First-principles data

BiSnSbSe4 in R3m, No. 160
functional: DFT-r2SCAN
volume: 27.3 Å³ per atom

Zn5CdMg2O8 in R3m, No. 160, +0.75% isotropic strain within the (0001) plane
functional: SevenNet-0 (machine-learned potential)
energy relative to the unstrained cell: 0.926 meV/atom
mean in-plane stress, positive in tension: 1.520 GPa

SnHfS4 in P-3m1, No. 164, +1.2% isotropic strain within the (0001) plane
functional: PET-OMat-S+D3(BJ) (machine-learned potential)
volume: 22.4 Å³ per atom

SnGe2 in I4/mmm, No. 139
functional: rSCAN
density of states within about 0.2 eV of the Fermi level: 0.485 states/eV per atom
mean Fermi velocity: 12.68 10⁵ m/s

MnPSe3, nanosheet
functional: DFT (LDA)
density of states within about 0.2 eV of the Fermi level: 0.699 states/eV per atom
spin polarisation near the Fermi level: -55.77 %
largest spin moment on one atom: 1.722 μB

TiSrO3 in P4mm, No. 99, -0.8% isotropic strain within the (001) plane
functional: DFT-HSE06
calculated band gap: 3.40 eV
experiment: TiSrO3 (perovskite): band gap = 3.2 eV (n-type anode, band-gap light photon energy)

CoCu in P-6m2, +2% uniaxial strain along [11-20]
functional: DFT-PBEsol
magnetic moment: 0.78 μB per atom

Ba2NiCdC6 in Fm-3m
functional: DFT-PBEsol
spin polarisation near the Fermi level: -32.52 %